Computed values

compound, space group, theory, remark, formation energy from the elements [eV/atom]
ZrSn3Se6Te2, No. 156, r²SCAN+rVV10, -, -0.62
Rh6Pt, No. 12, HSE06, -, -0.01
Ru9O10, P-1, HSE06, doubtful: it includes the strain energy of another functional's geometry, -0.27
K2GeBr4, No. 139, LDA, doubtful: it includes the strain energy of another functional's geometry, -1.46
AgSeO3, No. 11, r2SCAN, doubtful: it includes the strain energy of another functional's geometry, -0.42
Ag4CuBr5, No. 160, HSE06, -, -0.55
HfTa4N4, No. 87, PET-OMat-S (machine-learned potential), -, -1.04
Ta3WSe8, No. 166, PET-MAD-S 1.6 (machine-learned potential), doubtful: it includes the strain energy of another functional's geometry, -0.77
Nb3TiC2Ge2, No. 156, LDA, -, -0.72
Rh2CuAl4, No. 166, PBEsol, -, -0.70
C20H28Se4, No. 2, r²SCAN+D4, doubtful: it includes the strain energy of another functional's geometry, -0.06
C5H6N2O5, No. 2, r²SCAN+D3(BJ), doubtful: the cell isn't fully relaxed, -0.73